DFT results

Li4Mg (C2/m, no. 12), biaxially strained by -3% in the (001) plane
functional: DFT (PBEsol)
calculated E_gap: 0.0 eV

YSc6InN8 (C2/m), at 3 GPa
functional: DFT (PBEsol)
volume: 12 Å³/atom

Ca3ZnO4 (Pm-3m)
functional: DFT-LDA
electron band mass: 0.20 m₀

luzonite-type In3GaAs4 (P-43m)
functional: DFT (PBEsol)
empirically estimated Vickers hardness: 4.277 GPa
longitudinal sound speed in the polycrystalline material: 4.168 km/s
aggregate shear-wave velocity V_S: 2.263 km/s
Debye temperature from elastic wave velocities: 251.2 K

CdO8W2Zn (P2, no. 3)
functional: PET-OMat-S (machine-learned potential)
volume: 12 Å³/atom

Ga2InLuO6 (P-3m1, no. 164)
functional: DFT (PBEsol)
electron band mass: 0.27 m₀

N5NbTi3Zr (I4mm, no. 107), biaxially strained by +3% in the (001) plane
functional: DFT (PBE)
average DOS within approximately ±0.2 eV of the Fermi level: 0.480 states/eV per atom
strain energy: 33.12 meV atom⁻¹
mean in-plane stress σ_∥ (positive = tensile): 15.70 GPa

AlGaSb2 (P3m1, no. 156)
functional: HSE06@PBE
calculated minimum direct band gap: 0.730 eV

HgSSeZn (R3m, no. 160), -2.4% axial strain in the [0001] direction
functional: PET-OMAD-S (machine-learned potential)
strain energy: 3.644 meV atom⁻¹
longitudinal stress in uniaxial tension (+) or compression (−): -2.023 GPa

LiAgB2C2 (Imm2)
functional: PET-OMAD-S (machine-learned potential)
volume: 9 Å³/atom

GeHfIn2O7 (Cm, no. 8)
functional: MACE-MPA-0 (machine-learned potential)
softest optical mode frequency at q = 0 (negative if unstable): 78.83 cm^-1

MnRh (Pm-3m, no. 221)
functional: DFT (PBEsol)
average DOS within approximately ±0.2 eV of the Fermi level: 0.766 states/eV per atom
mean carrier speed at the Fermi energy: 4.104 10⁵ m/s
spin polarization P close to the Fermi level: 76.34 %
modulus of rigidity (Hill average): 95.88 GPa
VRH-averaged elastic modulus E: 249.2 GPa
C11: 294.1 GPa